DFT results

Crystal, System, Theory, Remark, Result
amorphous Si3N4 with 4.3×10¹⁴ cm⁻² NH2 and 4.3×10¹⁴ cm⁻² NH, "reaction SiMe3(NHSiMe3) → hmds* + H* (by N-H scission, opening one of the surface's Si-N bonds; SiMe3(NHSiMe3) = hexamethyldisilazane), supercell area of 1.16 nm²", rev-vdW-DF2//r2SCAN+rVV10, r2SCAN+rVV10 missed its lab check on barriers; its edge-sharing tetrahedra may be unusually reactive; one patch of a glass that a learned potential made; the saddle covers only part of the step; the slab has a lower form, activation energy from the adsorbed state 1.95 eV; transition-state energy relative to the separated reactants 1.21 eV
α-cristobalite SiO2(101) with 4.9 single silanols per nm², "etch step (*O)2SiF2 + HCOOH(g) → (*O)SiF2(OCHO) + *OH (HCOOH breaking the Si-O back bond; once the site has reacted with 1 HF), 1.63 nm² cell", rev-vdW-DF2//r2SCAN+rVV10, r2SCAN+rVV10 missed its lab check on barriers; a higher saddle may lie on the way, activation barrier relative to the adsorbed reactants 0.77 eV; transition-state energy relative to the separated reactants 0.15 eV; Ea (reverse) 0.06 eV; overall activation energy (maximum energy increase from any state to any subsequent state) 0.77 eV
clean TiN(100) surface, "reaction Ru(EtCp)(dmpd) → Ru(dmpd)* + EtCp* (Ru(EtCp)(dmpd) = (2,4-dimethylpentadienyl)(ethylcyclopentadienyl)ruthenium), supercell area of 1.16 nm²", rev-vdW-DF2//r2SCAN+rVV10, r2SCAN+rVV10 missed its lab check on barriers; a higher saddle may lie on the way; a lower path may exist; crowded by its periodic images, activation energy from the adsorbed state 1.57 eV; transition-state energy relative to the separated reactants 0.62 eV
β-ZrF4 (100) surface, "ligand transfer F* + AlH(CH3)2 → H* + AlF(CH3)2, which hands H to a top Zr atom (originally bonded to 6 F), cell area 1.54 nm²", RPBE//r2SCAN+rVV10, r2SCAN+rVV10 missed its lab check on barriers; a higher saddle may lie on the way; a lower path may exist, "activation barrier relative to the adsorbed state 0.56 eV; transition-state energy relative to the separated reactants -0.03 eV; Ea,rev (from the adsorbed products) 0.27 eV; overall activation energy with desorption included, taken as the largest climb from any state to a later one 1.18 eV"
bare Si(100) in the p(2×2) buckled-dimer reconstruction, "reaction SiH4 → SiH3* + H*, supercell area of 1.18 nm²", rev-vdW-DF2//r2SCAN+rVV10, r2SCAN+rVV10 missed its lab check on barriers; a lower path may exist, activation energy from the adsorbed state 0.32 eV; transition-state energy relative to the separated reactants -0.06 eV
otherwise H-terminated Si(001)-(2×1), "reaction SiH2Cl2(g) → SiH2Cl* + Cl* (dissociative adsorption) at the two atoms of one dimer (bare Ge and bare Ge), surface supercell of 2.36 nm²", HSE06-D3(BJ)//r2SCAN+rVV10, r2SCAN+rVV10 missed its lab check on barriers, "activation barrier relative to the adsorbed state 0.30 eV; transition-state energy relative to the separated reactants -0.23 eV; energy barrier of the reverse step 1.64 eV; overall activation energy, largest rise from any state to a later one 0.30 eV"
bare Al(111), "etch step CCl4(g) → CCl3 (near the surface, with no covalent bond to it) + Cl (on 1 Al) (CCl4 breaking its C-Cl bond), 1.10 nm² cell", RPBE//r2SCAN+rVV10, not checked against measurements; the path was followed in a higher electronic state, "activation barrier relative to the adsorbed state 0.15 eV; transition-state energy relative to the separated reactants 0.33 eV; Eb,rev 0.76 eV; overall energy barrier (largest energy rise from any state to any later state) 0.33 eV"
amorphous HfO2 with 6.7 OH per nm², "reaction O-H* + HfCl4 → O-HfCl3* + HCl (first ligand exchange), 1.19 nm² cell", r2SCAN+rVV10, this method missed its lab check on barriers; one patch of a glass that a learned potential made, "activation barrier relative to the adsorbed state 1.14 eV; transition-state energy relative to the separated reactants -1.71 eV; activation energy of the reverse reaction starting from the adsorbed products 0.16 eV; overall reaction barrier, maximum energy rise from any state to a subsequent state, including product desorption 1.32 eV"
bare AlN(10-10), "etch step *NH + HCl(g) → Cl (on 1 Al) + *NH-H (HCl splitting its H-Cl bond; once the site has reacted with 1 HCl), 0.93 nm² cell", RPBE//r2SCAN+rVV10, not checked against measurements, activation barrier relative to the adsorbed reactants 0.36 eV; transition-state energy relative to the separated reactants 0.19 eV; Ea (reverse) 1.90 eV
silicon-rich hydrogenated amorphous silicon nitride (SiN:H) with 13% H (modelled as Si52N56H16), "reaction Si-N + NH3 → Si-NH2 + H-N of one molecule with one Si-N bond, at the bond with the lowest transition state found", PBE0-D3(BJ) on r2SCAN+rVV10 geometries, "barely checked against measurements; the glass is a bond-switching model; probably about 0.2 eV too low, to judge by coupled cluster on molecules", activation energy relative to the molecule's lowest-energy state next to the bond 0.94 eV
clean W(110) surface, "reaction C2H5S* → C2H5* + S* at a full inhibitor layer of ethanethiol (bound by EtSH → C2H5S* + ½ H2; 6.1 per nm²), supercell area of 1.48 nm²", rev-vdW-DF2//r2SCAN+rVV10, r2SCAN+rVV10 missed its lab check on layers' densities and losses; other bonds change too, ΔE‡ 0.55 eV
hydroxylated MgO(111) with 13.1 bridging OH per nm², "reaction O-H* + HfCl4 → O-HfCl3* + HCl (first ligand exchange), surface supercell of 0.91 nm²", ωB97M-V//r2SCAN+rVV10, r2SCAN+rVV10 missed its lab check on barriers, activation barrier relative to the adsorbed state 0.62 eV; transition-state energy relative to the separated reactants -2.03 eV; activation energy of the reverse reaction starting from the adsorbed products 0.58 eV
"OH-covered Cu2O(100) (5.6 bridging OH per nm²), a model for native Cu oxide", "reaction Mo(cht)(CO)3 → C10H7MoO3* + H* (by C-H scission; Mo(cht)(CO)3 = tricarbonyl(cycloheptatriene)molybdenum), supercell area of 1.43 nm²", r2SCAN+rVV10, this method missed its lab check on barriers, activation energy from the adsorbed state 1.58 eV; transition-state energy relative to the separated reactants 0.61 eV
clean Co(0001) surface, "reaction aniline → NHPh* + H* (by N-H scission), supercell area of 0.84 nm²", r2SCAN+rVV10, this method missed its lab check on barriers, activation energy from the adsorbed state 0.90 eV; transition-state energy relative to the separated reactants -1.19 eV
"hydroxylated α-Al2O3(0001), with 15.3 bridging OH per nm²", "reaction O-H* + RuCp2 → O-Ru(C5H5)* + CpH (first ligand exchange), 1.37 nm² cell", RPBE//r2SCAN+rVV10, r2SCAN+rVV10 missed its lab check on barriers; a lower path may exist, activation barrier relative to the adsorbed state 3.89 eV; transition-state energy relative to the separated reactants 4.15 eV; activation energy of the reverse reaction starting from the adsorbed products 0.22 eV
clean NiAl(110) surface, "reaction HfCl4 → HfCl3* + Cl*, supercell area of 0.92 nm²", rev-vdW-DF2//r2SCAN+rVV10, r2SCAN+rVV10 missed its lab check on barriers, activation energy from the adsorbed state 0.44 eV; transition-state energy relative to the separated reactants -0.94 eV
"4H-SiC(11-20), otherwise H-terminated", "reaction PH2* → PH* + H* (decomposition of an adsorbed fragment; the group's H moves to a surface C atom that is bonded to its site) at two bonded surface atoms (Si-PH2 and bare C), surface supercell of 1.07 nm²", ωB97M-V//r2SCAN+rVV10 with a CCSD(T) cluster correction, r2SCAN+rVV10 missed its lab check on barriers, E_act 1.07 eV; energy barrier of the reverse step 2.02 eV
otherwise clean GaAs(111)A-2×2, "reaction AsH3(g) + CH3* → AsH2* + CH4(g) (exchange with a surface group; the molecule's H atom bonds to the surface group's C atom, and the rest of the molecule stays on the surface) at a surface Ga atom, H bonded to a neighbouring As, A = 1.66 nm² per cell", r2SCAN+rVV10, not checked against measurements, activation barrier relative to the adsorbed state 0.99 eV; transition-state energy relative to the separated reactants 0.49 eV; activation energy of the reverse reaction starting from the adsorbed products 1.59 eV
amorphous MoO3 with 4.1 OH per nm² (a model of molybdenum's native oxide), "reaction butanal → butanal* (bound by its C and its O), 1.46 nm² cell", HSE06-D3(BJ)//r2SCAN+rVV10, r2SCAN+rVV10 missed its lab check on barriers; a lower path may exist; one patch of a glass that a learned potential made, activation energy from the adsorbed state 1.06 eV; transition-state energy relative to the separated reactants 0.13 eV
GaN(10-10) with coadsorbed NH2 (one on each surface Ga) and H (one on each surface N), "etch step *Ga + *NH2 + HF(g) → *Ga-F + NH3(g) (HF turning NH2 into NH3), in-plane cell area of 0.99 nm²", RPBE//r2SCAN+rVV10, not checked against measurements; a barrierless path may exist; a higher saddle may lie on the way; the saddle covers only a later part of the step, Ea from the start of the path 0.62 eV; transition-state energy relative to the separated reactants -0.11 eV
Ge(100)-(2×1) surface with every surface dimer terminated by one Cl per atom, "etch step (*Ge)2(*GeCl)GeCl + Cl2(g) → (*Ge)2GeCl2 + *GeCl2 (Cl2 breaking the Ge-Ge dimer bond), cell area 1.28 nm²", HSE06-D3(BJ)//r2SCAN+rVV10, r2SCAN+rVV10 missed its lab check on barriers; a lower path may exist; its electronic state is in doubt, "activation barrier relative to the adsorbed state 1.61 eV; transition-state energy relative to the separated reactants 1.41 eV; Eb,rev 3.01 eV; overall energy barrier (largest energy rise from any state to any later state) 1.61 eV"
clean Cu(111) surface, "reaction C5H4N* + H2O → pyridine + OH* at a full inhibitor layer of pyridine (bound by pyridine → C5H4N* + ½ H2; 4.7 per nm²), supercell area of 1.48 nm²", RPBE//r2SCAN+rVV10, r2SCAN+rVV10 missed its lab check on layers' densities and losses; a higher saddle may lie on the way, activation energy from the adsorbed state 1.29 eV; transition-state energy relative to the separated reactants 1.41 eV
H-terminated Si(001)-(2×1) with one subsurface Sn atom directly below the reaction site, "reaction H* + H* → H2(g) (recombinative desorption) at neighbouring atoms of two dimers in one row (Si-H and Si-H), surface supercell of 2.36 nm²", rev-vdW-DF2//r2SCAN+rVV10, r2SCAN+rVV10 missed its lab check on barriers; its electronic state is in doubt, E_act 2.10 eV; activation energy of the reverse reaction starting from the adsorbed products -0.08 eV
5-coordinated surface site of GaF3 (01-12), "ligand transfer F* + AlCl(CH3)2 → Cl* + AlF(CH3)2, which hands Cl to a top Ga atom (originally bonded to 5 F), cell area 2.01 nm²", RPBE//r2SCAN+rVV10, r2SCAN+rVV10 missed its lab check on barriers; no saddle was found; the ligand ends on another atom, activation barrier relative to the adsorbed state 0.72 eV